Simulation summary

Ba3HfTiMnO9 (P3m1); DFT-HSE06; computed bandgap: 3.25 eV
Sr2CdO3 (Immm); DFT-HSE06; computed bandgap: 3.25 eV
Mg4Zn3(0001) surface (P63/m), 4.6 Å film; DFT-r2SCAN; computed bandgap: 0.00 eV
CdAs2 (cadmium diarsenide) (P21/c), (001) facet, 8.2 Å film; DFT-HSE06; computed bandgap: 1.05 eV; vs experiment: bulk CdAs2 (I4122): band gap = 1.0 eV (approximate value, crystalline)
Mo3InS3(0001) surface (P63/m), 4.4 Å film; DFT (LDA); computed bandgap: 0.00 eV
Ce2S3O (Pn-3m); DFT-HSE06; computed bandgap: 1.73 eV
ScBi3S6(010) surface (P21/m), 7.7 Å film; HSEsol+SOC; computed bandgap: 1.54 eV
LuAu3, (100)-oriented film, about 7 Å thick, with Pd for the outermost Au; DFT-HSE06; computed bandgap: 0.00 eV
MoAs2 (molybdenum diarsenide) (Cmc21); DFT-HSE06; computed bandgap: 0.00 eV; vs experiment: MoAs2 (C2/m): band gap = 0 eV (a metal, no gap)
Zr2Zn3 (Fdd2); HSE12s; computed bandgap: 0.00 eV
Li2MnBr2Cl2 (Pmm2); evGW@r²SCAN; computed bandgap: 6.71 eV
CeFe2P2(100) surface (I4/mmm), 7.6 Å film; DFT-HSE06; computed bandgap: 0.00 eV
Mg5Pd (P4/mmm); r²SCAN+SOC; computed bandgap: 0.00 eV
Sc3TiIr4(110) surface (P4/mmm), 10.9 Å film; DFT-HSE06; computed bandgap: 0.00 eV
Ta2N (P-31m), (11-20) surface, 5.3 Å film; DFT-HSE06; computed bandgap: 0.00 eV; vs experiment: bulk Ta2N (hexagonal, P63/mmc): band gap = 0 eV (metallic, no gap)
Zr6SnBi2(10-10) surface (P-62m), 20.0 Å film; DFT-PBEsol; computed bandgap: 0.00 eV
Nb2Cu, (101)-oriented film, about 8 Å thick, with Ag for the outermost Cu; DFT-PBEsol; computed bandgap: 0.00 eV
Au2AgZn(110) surface (P4/mmm), 6.3 Å film; DFT-HSE06; computed bandgap: 0.00 eV
Ba4SbTe2Br (I4/mmm); GW (G0W0 from r²SCAN); computed bandgap: 1.55 eV
Zr2Ta3Fe (R-3m); WC; computed bandgap: 0.00 eV
VFe4AlSi2(11-20) surface (R-3m), 5.9 Å film; WC; computed bandgap: 0.00 eV
ZnGeP2 (zinc germanium phosphide) (C2); MN12-SX; computed bandgap: 0.54 eV; vs experiment: ZnGeP2 (chalcopyrite, I-42d): band gap = 2.2 eV (298 K)
Te (tellurium) (Pm-3m), (111) facet, 10.9 Å film; DFT-r2SCAN (remark: doubtful: the gap is so narrow that the bands may be crossed or inverted); computed bandgap: 0.02 eV; vs experiment: bulk Te (helical chains): band gap = 0.33 eV
Cs3IrF6 (C2/m), (010) surface, 6.4 Å film; DFT-HSE06; computed bandgap: 3.14 eV
Cd2Hg2STe3 (Cm); HISS; computed bandgap: 0.59 eV
Rb2PtTe2(100) surface (Immm), 4.0 Å film; HISS+SOC; computed bandgap: 0.81 eV
TaNb2Co9, (0001) film, about 12 Å thick (on the ordered crystal's own axes), with Al for the outermost Co; DFT-HSE06; computed bandgap: 0.00 eV
RaCrS2(100) surface (P4/nmm), 9.2 Å film; DFT-PBEsol; computed bandgap: 0.00 eV
SrAu3Sn3 (Pmmn); HSEsol; computed bandgap: 0.00 eV
Ti2WCu4Al (P21/m); DFT-HSE06; computed bandgap: 0.00 eV
HfTeH2 (R3m); WC (remark: doubtful: the gap is so narrow that the bands may be crossed or inverted); computed bandgap: 0.14 eV
LaHf2Ir2(100) surface (I4/mmm), 6.7 Å film; DFT-HSE06; computed bandgap: 0.00 eV